DFT-r2SCAN run on LiNbO3-type zinc metastannate finished: net moment = 0.0 μB/atom
HSEsol run on BaS3 (barium trisulfide) [No. 100] finished: net moment = 0.0 μB/atom
DFT-r2SCAN run on Ba4CuInBi4 [No. 2] finished: net moment = 0.0 μB/atom
DFT-r2SCAN run on InSn3Sb [No. 12] finished: net moment = 0.0 μB/atom
DFT-r2SCAN run on In2AlN2 [No. 166] finished: net moment = 0.0 μB/atom
r2SCAN+rVV10 run on Sr2PbTe3 [No. 71] finished: net moment = 0.0 μB/atom
r2SCAN+U run on CuSiO3 (copper metasilicate) [No. 62] finished: net moment = 0.0 μB/atom
r2SCAN+rVV10 run on AlWO5 [No. 14] finished: net moment = 0.0 μB/atom
DFT-r2SCAN run on MgScSbO5 [No. 36] finished: net moment = 0.0 μB/atom
DFT-r2SCAN run on Fe2Ga3Al5 [No. 57] finished: net moment = 0.0 μB/atom
r2SCAN+rVV10 run on Zr2PON [No. 156] finished: net moment = 0.0 μB/atom
r2SCAN+U run on SrCoO2F [Pnma] finished: net moment = 0.0 μB/atom
DFT-r2SCAN run on K2SiB6As [R-3m] finished: net moment = 0.0 μB/atom
r2SCAN0 run on La2Sm3Th3O12 [No. 160] (remark: 4f moments left out; the magnetic order is undecided) finished: net moment = 0.1 μB/atom
DFT-r2SCAN run on CdIn2GeAs4 [No. 121] finished: net moment = 0.0 μB/atom
DFT-HSE06 run on MnFeF6 [No. 15] finished: net moment = 0.0 μB/atom
r2SCAN+rVV10 run on Mo2SiO7 [No. 1] (remark: the magnetic order is undecided) finished: net moment = 0.0 μB/atom
r2SCAN+rVV10 run on Mg3VN2Se2 [P21/m] finished: net moment = 0.0 μB/atom
r2SCAN+rVV10 run on LiAgFe2Te4 [No. 82] finished: net moment = 0.0 μB/atom
DFT-r2SCAN run on AgScIr2O6 [No. 146] (remark: the magnetic order is undecided) finished: net moment = 0.2 μB/atom
r2SCAN+rVV10 run on GaP3N6 [No. 191] finished: net moment = 0.0 μB/atom
DFT-HSE06 run on SrRu2O6 [No. 162] finished: net moment = 0.0 μB/atom
DFT-r2SCAN run on Co3C (tricobalt carbide) [No. 62] finished: net moment = 1.0 μB/atom
DFT-r2SCAN run on ZnAl2SiN4 [No. 4] finished: net moment = 0.0 μB/atom